rev-vdW-DF2 predicts that MoZrSe4 [P2/m, no. 10] has a density of states within about 0.2 eV of the Fermi level of 0.624 states/eV per atom.

DFT-r2SCAN gives Ga3AlPBi3 [Pmm2, no. 25] a density of states within about 0.2 eV of the Fermi level of 0.038 states/eV per atom.

MS-B86bl predicts that A15 AuV3 [Pm-3n, no. 223] (uniaxially strained by -1% along [110]) has a density of states within about 0.2 eV of the Fermi level of 1.610 states/eV per atom.

DFT (LDA) predicts that Mn4CoPtNi4 [P4/m] (+3% biaxial strain in the (001) plane) (remark: not the ground state) has a density of states within about 0.2 eV of the Fermi level of 1.150 states/eV per atom, a spin polarisation near the Fermi level of 25.75 % and a largest spin moment on one atom of 2.979 μB.

GAM predicts that TaInAgLiTe4 [P222, no. 16] has a density of states within about 0.2 eV of the Fermi level of 0.474 states/eV per atom.

vdW-DF-cx predicts that Zr3Se [Cmcm] has a density of states within about 0.2 eV of the Fermi level of 0.638 states/eV per atom.

r2SCAN+D3(BJ)-ATM predicts that VHf2Te6 [C2/m, no. 12] has a density of states within about 0.2 eV of the Fermi level of 0.339 states/eV per atom, a spin polarisation near the Fermi level of 45.31 % and a largest spin moment on one atom of 1.897 μB.

DFT-PBEsol gives Ni2Pt4VTa [C222, no. 21] a density of states within about 0.2 eV of the Fermi level of 0.621 states/eV per atom, a spin polarisation near the Fermi level of 8.68 % and a largest spin moment on one atom of 0.433 μB.